{"compound": "RuPt", "space_group": "R-3m, rhombohedral", "system": "(11-20) face, 5.4-Å-thick slab", "method": "DFT (PBEsol)", "calculated band gap [eV]": 0.00}
{"compound": "RuO2", "space_group": "Pa-3", "system": "Se substituting for Ru, 1 in 8", "method": "PET-OMat-S (machine-learned potential)", "substitutional energy [eV]": 2.55}
{"compound": "U3Pd2PtIn3", "space_group": "P-6", "method": "r2SCAN meta-GGA", "density of electronic states g(E) within roughly 0.4 eV on either side of the Fermi level [states/eV per atom]": 1.088, "electron spin polarization in an energy window around E_F [%]": 52.01, "largest local magnetic moment (spin contribution) [μ_B]": 2.518}
{"compound": "Y3Pt8Cu", "space_group": "P1", "system": "neutral O interstitial, 36-atom cell, from the pure elements", "method": "DFT (PBEsol)", "remark": "doubtful: a reported test of magnetic order or of stability may not show what is said of it", "formation energy E_f [eV]": -2.07}
{"compound": "YScVAsO₈", "space_group": "I-4m2, tetragonal", "method": "r2SCAN meta-GGA", "polycrystalline shear modulus in the Voigt-Reuss-Hill approximation [GPa]": 60.37, "VRH Young's modulus [GPa]": 159.4, "C11 [GPa]": 254.4, "C12 [GPa]": 54.92, "C13 [GPa]": 101.3, "C33 [GPa]": 334.2}
{"compound": "Rb₃BAs₂", "space_group": "C2/c, monoclinic", "system": "(1 1 0) face, 6.5-Å-thick slab", "method": "HSE06 hybrid DFT", "E_vac − E_VBM [eV]": 2.94}
{"compound": "Sr2AuAl", "space_group": "R3m", "method": "PET-MAD-S 1.6 (machine-learned potential)", "volume per atom [Å³ per atom]": 35.6}
{"compound": "Y5Zn2Bi", "space_group": "I4/mcm", "method": "r2SCAN meta-GGA", "cell parameter a [angstrom]": 8.136, "lattice constant c [angstrom]": 12.97}
{"compound": "NaBC", "space_group": "P6₃/mmc, hexagonal", "system": "(11-20) face, 5.6-Å-thick slab", "method": "HISS", "E_vac − E_VBM [eV]": 3.27}
{"compound": "Rb₂Ag₂ZrSe₂Te₂", "space_group": "C2, monoclinic", "system": "substitutional K on the Rb site, substituted fraction x = 1/8", "method": "r2SCAN meta-GGA", "cell parameter a [angstrom]": 6.397, "lattice parameter b [angstrom]": 14.48, "lattice constant c [angstrom]": 6.389, "avg. dopant–NN distance (18 neighbors) [angstrom]": 4.104, "change in cell volume per atom [%]": -0.417}
{"compound": "Ca₂AlGeP", "space_group": "P2₁/m, monoclinic", "system": "neutral missing Ge atom, relative to the pure elements, supercell of 30 atoms", "method": "MS-B86bl", "remark": "doubtful: it includes the strain energy of another functional's geometry", "formation energy E_f [eV]": 2.24}
{"compound": "Ta₂Rh₃", "space_group": "Fdd2, orthorhombic", "system": "(0 1 0) face, 6.6-Å-thick slab", "method": "r2SCAN+SOC", "work function φ [eV]": 4.50}
{"compound": "SrRh₂O₆", "space_group": "P-31m, trigonal", "system": "(11-20) face, 7.8-Å-thick slab", "method": "r2SCAN meta-GGA", "specific surface energy [J/m2]": 1.10}
{"compound": "Zr₂PdAu₃", "space_group": "P4mm, tetragonal", "method": "HSE12s", "density of electronic states g(E) within roughly 0.4 eV on either side of the Fermi level [states/eV per atom]": 0.303}
{"compound": "Sc₄Ag₂ZnGa", "space_group": "R-3m, rhombohedral", "system": "(11-20) face, 7.1-Å-thick slab", "method": "DFT-LDA", "density of electronic states g(E) within roughly 0.2 eV on either side of the Fermi level [states/eV per atom]": 1.081}
{"compound": "Sc₄Rh₂PdZn", "space_group": "R-3m, rhombohedral", "system": "neutral missing Zn atom, 32-atom supercell", "method": "DFT (PBEsol)", "density of electronic states g(E) within roughly 0.4 eV on either side of the Fermi level [states/eV per atom]": 0.613}
{"compound": "CsTlO₂", "space_group": "R-3m, rhombohedral", "method": "WC", "electron effective mass m* [m_e]": 0.28}
{"compound": "Ba₂CuO₃", "space_group": "Immm, orthorhombic", "system": "substitutional Sn on the Cu site, substituted fraction x = 1/5", "method": "DFT (PBEsol)", "density of electronic states g(E) within roughly 0.4 eV on either side of the Fermi level [states/eV per atom]": 0.169}
{"compound": "In₂AlP₃", "space_group": "Cmc2₁, orthorhombic", "system": "(1 1 0) face, 4.0-Å-thick slab", "method": "DFT-LDA", "EA [eV]": 3.74}
{"compound": "InGa₆As₇", "space_group": "I-4m2, tetragonal", "system": "neutral antisite In on the As sublattice (site 1 of 4), 28-atom supercell", "method": "TASK", "remark": "doubtful: the moment doesn't fit the electron count, so bands are partly filled on this k-mesh", "calculated widest gap in the density of states around E_F [eV]": 0.397, "calculated electronic gap between occupied and empty levels [eV]": 0.000}
{"compound": "Zr₅Al₂Sn", "space_group": "Fmmm, orthorhombic", "system": "substitutional Ti on the Zr site (14-fold site), substituted fraction x = 1/20", "method": "r2SCAN+SOC", "density of electronic states g(E) within roughly 0.4 eV on either side of the Fermi level [states/eV per atom]": 1.114}
{"compound": "Cd₄SiGeSe₈", "space_group": "Amm2, orthorhombic", "method": "r2SCAN meta-GGA", "remark": "doubtful", "hole effective mass (harmonic mean over directions) [m_e]": 0.726}
{"compound": "MgPt₅P", "space_group": "P4/mmm, tetragonal", "system": "substitutional C on the P site, substituted fraction x = 1/4", "method": "DFT (PBEsol)", "density of electronic states g(E) within roughly 0.4 eV on either side of the Fermi level [states/eV per atom]": 0.470}
{"compound": "MgRuO4", "space_group": "P2/c", "method": "DFT (PBEsol)", "volume per atom [Å³ per atom]": 10.6}